Simulation summary

The reaction HfCp(NMe2)3 → C11H22HfN3* + H* (by C-H scission; HfCp(NMe2)3 = (cyclopentadienyl)tris(dimethylamido)hafnium) at a full inhibitor layer of isopropanol (bound by iPrOH → C3H7O* + ½ H2; 3.4 per nm²) on clean copper (111) surface (in-plane cell area 1.48 nm², pressure of the gas 10 Pa) was studied in transition-state theory on rev-vdW-DF2//r2SCAN+rVV10 (remark: not checked against measurements; a product has no bond to the surface, and might desorb; the inhibitors move aside, over an unknown barrier; with estimated vibrations), where its log10 of the rate constant of the reverse reaction in s⁻¹ at 250 °C equals 11.4.
Within r2SCAN+rVV10, the reaction O-H* + Mo(NMe2)4 → O-Mo(NMe2)3* + HNMe2 (Mo(NMe2)4 = tetrakis(dimethylamido)molybdenum) at a full inhibitor layer of bis(dimethylamino)dimethylsilane (bound by SiMe2(NMe2)2 + H* → SiC4H12N* + C2H7N; 2.1 per nm²), less one molecule per cell, on amorphous SiO2 with 4.1 OH/nm² (cell footprint 1.45 nm²) (remark: not checked against measurements; one patch of a glass that a learned potential made; the reference layer relaxed to a lower form; the slab has a lower form) is found to have an ETS − E(separated reactants) of -0.26 eV, an activation energy Ea referenced to the adsorbed state of 0.43 eV, an E(adsorbed products) − E(separated reactants) of -1.06 eV and a ΔEr for non-interacting reactants going to non-interacting products of -0.60 eV.
The reaction Ru(EtCp)2 → C14H17Ru* + H* (by C-H scission; Ru(EtCp)2 = bis(ethylcyclopentadienyl)ruthenium) at a full inhibitor layer of (dimethylamino)dimethyl(octyl)silane (bound by SiMe2(nOct)(NMe2) → SiC12H28N* + ½ H2; 1.9 per nm²), less one molecule per cell, on clean ruthenium (0001) surface (cell footprint 1.57 nm²) was studied in optB88-vdW//r2SCAN+rVV10 (remark: not checked against measurements; the reference layer relaxed to a lower form), where its ETS − E(separated reactants) equals -0.09 eV, its activation energy Ea referenced to the adsorbed state equals 1.19 eV, its TS energy on the inhibited surface relative to that on the uninhibited surface, each at its best site equals 1.58 eV and its E(adsorbed products) − E(separated reactants) equals -0.89 eV.
Within r2SCAN+rVV10, the reaction O-H* + Ru(cymene)(chd) → O-Ru(chd)(cymene·H)* (Ru(cymene)(chd) = (1,3-cyclohexadiene)(p-cymene)ruthenium) on wurtzite CoO(0001) with 5.7 bridging OH per nm² (a model of cobalt's native oxide) (1.40 nm² cell) (remark: this method missed its lab check on barriers; a lower path may exist) is found to have an activation energy Ea referenced to the adsorbed state of 1.77 eV and an ETS − E(separated reactants) of 0.51 eV.
The reaction MoF6 → MoF5* + F* (opening one of the surface's Si-N bonds) on β-Si3N4(0001) surface terminated with 6.0 Si-H and 6.0 NH groups per nm² (cell footprint 1.50 nm²) was studied in r2SCAN+rVV10, where its dTS(Mo–N) of the bond formed in the reaction equals 2.13 angstrom, its dTS(F–Si) of the bond formed in the reaction equals 1.82 angstrom, its Mo–F separation at the saddle point for the bond that breaks equals 2.20 angstrom, its N–Si separation at the saddle point for the bond that breaks equals 2.12 angstrom and its TS imaginary frequency (lower bound) equals 118 cm⁻¹.
Within optB88-vdW//r2SCAN+rVV10, the reaction Si(OH)(OtBu)3 → Si(OH)(OtBu)2* + OtBu* (Si(OH)(OtBu)3 = tris(tert-butoxy)(hydroxy)silane) at a full inhibitor layer of aniline (bound by aniline → C6H6N* + ½ H2; 2.6 per nm²) on clean molybdenum (110) surface (cell footprint 1.54 nm²) (remark: not checked against measurements; from a constrained structure, not a true saddle) is found to have an ETS − E(separated reactants) of 3.82 eV, an activation energy Ea referenced to the adsorbed state of 4.99 eV and a TS energy on the inhibited surface relative to that on the uninhibited surface, each at its best site of 5.34 eV.
The reaction C5H7O2* + H2O → Hacac + OH* at a full inhibitor layer of acetylacetone (enol) (bound by Hacac → C5H7O2* + ½ H2; 2.4 per nm²) on clean platinum (111) surface (in-plane cell area 1.67 nm², pressure of the gas 10 Pa) was studied in transition-state theory on rev-vdW-DF2//r2SCAN+rVV10 (remark: r2SCAN+rVV10 missed its lab check on layers' densities and losses; a higher saddle may lie on the way; other bonds change too; the loss may only thin the layer), where its base-10 logarithm of the per-site net rate in s⁻¹ at 150 °C, assuming no competing reactions equals -11.4, its base-10 logarithm of the per-site net rate in s⁻¹ at 250 °C, assuming no competing reactions equals -9.0, its base-10 logarithm of the per-site net rate in s⁻¹ at 350 °C, assuming no competing reactions equals -7.3 and its base-10 logarithm of the per-site net rate in s⁻¹ at 450 °C, assuming no competing reactions equals -6.1.
Within r2SCAN+rVV10, tricarbonyl(trimethylenemethane)ruthenium adsorbed on a full inhibitor layer of aniline (bound by aniline → C6H6N* + H*; 1.7 per nm²), less one molecule per cell, on bare amorphous HfO2 (1.19 nm² cell) (remark: not checked against measurements; one patch of a glass that a learned potential made; the reference layer relaxed to a lower form) is found to have a ΔE_ads for the molecularly adsorbed state (negative = stable) of -1.12 eV.
Within transition-state theory on r2SCAN+rVV10, bis(cyclopentadienyl)nickel adsorbed on pristine (100) surface of TiN (cell footprint 1.16 nm²) (remark: not checked against measurements; the adsorbed molecule has a nearly broken bond) is found to have an Arrhenius desorption activation energy of the intact molecule at 250 °C of 1.77 eV, a log10 of the pre-exponential for desorption of the adsorbed molecule without reaction, in s⁻¹, at 250 °C of 16.9, a common logarithm of k_des in s⁻¹ for the molecularly adsorbed species leaving intact at 150 °C of -4.2, a common logarithm of k_des in s⁻¹ for the molecularly adsorbed species leaving intact at 250 °C of -0.2, a common logarithm of k_des in s⁻¹ for the molecularly adsorbed species leaving intact at 350 °C of 2.6 and a common logarithm of k_des in s⁻¹ for the molecularly adsorbed species leaving intact at 450 °C of 4.5.
The reaction [C4H7O]* + MoO2Cl2 → Cl* + [C4H7O]MoO2Cl* at a full inhibitor layer of butanal (bound by butanal → C4H7O* + ½ H2; 6.1 per nm²), less one molecule per cell, on clean cobalt (0001) surface (in-plane cell area 1.47 nm², pressure of the gas 10 Pa) was studied in transition-state theory on rev-vdW-DF2//r2SCAN+rVV10 (remark: not checked against measurements; from a constrained structure, not a true saddle; the reference layer relaxed to a lower form; the top may be a constrained point on the way into the layer; with estimated vibrations), where its log10 of the forward rate constant from the adsorbed state (s⁻¹) at 400 °C equals 10.6.
Within HSE06-D3(BJ)//r2SCAN+rVV10, tetrakis(dimethylamido)hafnium adsorbed on a full inhibitor layer of butanethiol (bound by BuSH + OH* → C4H9S* + H2O; 5.8 per nm²), less one molecule per cell, on hydroxylated hexagonal La2O3(0001) slab with a surface OH concentration of 10.0 nm⁻² (cell footprint 1.20 nm²) (remark: not checked against measurements; the slab has a lower form; the surface has many forms, and lower ones may exist) is found to have a ΔE_ads for the molecularly adsorbed state (negative = stable) of -0.74 eV.
The reaction ZrCp(NMe2)3 → C11H22N3Zr* + H* (by C-H scission; ZrCp(NMe2)3 = (cyclopentadienyl)tris(dimethylamido)zirconium) at a full inhibitor layer of (dimethylamino)trimethylsilane (bound by SiMe3(NMe2) → SiC5H14N* + ½ H2; 2.0 per nm²) on clean tungsten (110) surface (cell footprint 1.48 nm²) was studied in r2SCAN+rVV10, where its Bader partial charge on the reacting W atom in the transition-state structure equals 0.13 e, its Bader partial charge on the reacting C atom in the transition-state structure equals 0.33 e and its Bader partial charge on the reacting H atom in the transition-state structure equals -0.31 e.